Crystal	Symmetry	System	Theory	Remark	Result
indium-doped zinc blende GaN, 4.17 at.% on the cation sublattice	-	stress-free, one quasi-random Ga46In2N48 cell	HSE06 on r²SCAN+rVV10 geometries	not checked against measurements	ΔEv relative to wurtzite (anion alignment) 0.01 eV; conduction-band offset relative to the wurtzite phase, aligned at the anions -0.19 eV
pristine W(110) compared with an amorphous Si3N4 surface carrying 4.3 NH2 and 4.3 NH groups per nm²	-	initial uptake of bis(cyclopentadienyl)dimethylhafnium after the inhibitor acetylacetone (enol) (100 Pa; a layer with a one-molecule gap in each cell wherever it stays), precursor at 10 Pa	transition-state theory on r²SCAN+rVV10 (no better than guessing on published processes)	this method missed its lab check on sticking probabilities; first steps on ideal surfaces, not a film's selectivity; one patch of a glass that a learned potential made; the slab has a lower form; this approach missed its lab check on selectivity; uptake on W(110) is rough	log10 uptake rate on W(110) minus log10 uptake rate on Si3N4 at 150 °C 8.1
H-covered GaN(0001) surface	-	reaction H* + H* → H2(g) (recombinative desorption) at two neighbouring top atoms (B-H and Ga-H), H on three top atoms in four, 1.05 nm² cell	transition-state theory on RPBE//r²SCAN+rVV10	r2SCAN+rVV10 missed its lab check on barriers	log10 of the rate constant in s⁻¹ at 700 °C 4.3; log10 of the rate constant in s⁻¹ at 900 °C 5.9; log10 of the rate constant in s⁻¹ at 1100 °C 7.0
monoclinic (P21/c) ZrO2 with Y on 6.25% of the cation sites, Ti on 3.12% of the cation sites and compensating vacancies on 1.56% of the O sites	-	stress-free, one quasi-random Zr29Y2TiO63 cell	r²SCAN+rVV10	-	mean Born charge of yttrium 3.99 e; mean Born charge of zirconium 5.28 e; mean Born charge of titanium 4.68 e; mean Born charge of oxygen -2.63 e
amorphous InGaZnO4 with a low mass density of 5.24 g cm⁻³	-	Zn atom (neighbours O at 1.91, 1.98, 2.01 and 2.09 Å; nearest metal Zn at 3.11 Å; 2.3 Å from the defect) at an O vacancy (charge +2; the missing O was bonded to 2 In and 1 Zn; nearest metals In at 2.0 Å, In at 2.1 Å, Zn at 2.3 Å, Ga at 3.1 Å and Zn at 3.2 Å)	HSE06 on r²SCAN geometries	such values missed their lab check; a learned potential made the glass; includes a lasting rearrangement of the glass	⁶⁷Zn quadrupolar coupling constant C_Q 19.8 MHz; electric field gradient asymmetry parameter 0.59
B20 CoSi	P213	Ir on Co's site	DFT (PBEsol)	not checked against measurements	formation energy change ΔE_form for a -1.5% hydrostatic change in cell volume 146 meV; formation energy change ΔE_form for a +1.5% hydrostatic change in cell volume -137 meV; strain-induced change in formation energy, (001) biaxial strain of -2% 250 meV; strain-induced change in formation energy, (001) biaxial strain of +2% -209 meV; ΔEf at -1% strain under uniaxial stress along [100] 43 meV; ΔEf at +1% strain under uniaxial stress along [100] -40 meV
the reaction CCHCH(O)CCC* → CCCCHO* + CHC* on Mo(110)	-	-	RPBE//rev-vdW-DF2	-	activation barrier relative to the adsorbed reactant 0.40 eV
bare (110) face of RuAl	-	Cl atom (in ClIn; bonded to In, and to Ru of the surface) of reacted InCl3 (split into ClIn (on Ru) and 2 × Cl (on Al and Ru)), coverage 1.00 per nm²	PBEsol ΔSCF on r²SCAN+rVV10 geometries	not checked against measurements; other products may be lower	Cl 2p3/2 binding energy shift relative to Cl bonded to In in gas-phase InCl3 (work function of the adsorbate-free surface added) -2.91 eV